Simulation summary

| formula | symmetry | theory | peak electromechanical coupling k² of the shear thickness mode [%] | highest e<sub>31</sub>,f under substrate clamping [C/m2] | largest piezoelectric energy harvesting (PEH) figure of merit [GPa] |
|---|---|---|---|---|---|
| Mg<sub>2</sub>MnSe<sub>3</sub> | Imm2 | r2SCAN+rVV10 and HSE06 | 3.1 | 0.23 | 0.85 |
| AgZn<sub>3</sub>GaS<sub>5</sub> | P1 | r2SCAN | 0.9 | 0.22 | 0.6 |
| HoAl<sub>3</sub>(BO<sub>3</sub>)<sub>4</sub> (holmium aluminum borate) | R32 | r2SCAN | 10.7 | 1.53 | 26.7 |
| HfSeS | P3m1 | r2SCAN+rVV10 and r2SCAN | 0.2 | 0.21 | 0.16 |